First-principles data

Ne63Li (Fm-3m, cubic)
functional: DFT-r2SCAN
remark: the magnetic order is undecided
total magnetic moment per atom: 0.02 Bohr magnetons per atom

YPd5Te (P4/mmm, tetragonal)
functional: DFT-r2SCAN
total magnetic moment per atom: 0.00 Bohr magnetons per atom

Ag2HgGeSe4 (I-4, tetragonal)
functional: DFT-r2SCAN
total magnetic moment per atom: 0.00 Bohr magnetons per atom

Ba24Ge7SiO40 (I-4m2)
functional: r²SCANh
total magnetic moment per atom: 0.00 Bohr magnetons per atom